compound	symmetry	case	method	result
Sr2VTaO6	P4/mmm	-	r2SCAN meta-GGA	net moment 0.20 μB per atom
NiFe	-	(001)-oriented slab, film thickness ca. 9 Å, Miller–Bravais indices {10-10} in the hexagonal parent, Ru substitution at the outermost Fe positions	DFT (PBEsol)	density of states within about 0.2 eV of the Fermi level 1.228 states/eV per atom; spin polarisation near the Fermi level -33.04 %; largest spin moment on one atom 2.703 μB